Computed values

With r2SCAN+U, we obtain for Cs₂U(BO₃)₂ (space group R3̄m) a B 2p orbital occupancy per atom of 1.0, a B 2p-band center vs. VBM (occupied states) of -5.94 eV, an O 2p orbital occupancy per atom of 4.9 and an O 2p-band center vs. VBM (occupied states) of -4.36 eV.